DFT (r2SCAN) predicts that neutral B_i in zirconium tantalum niobium nitride (Zr2TaNbN4) (P3m1) (32-atom host supercell) has a density of states within about 0.4 eV of the Fermi level of 0.290 states/eV per atom.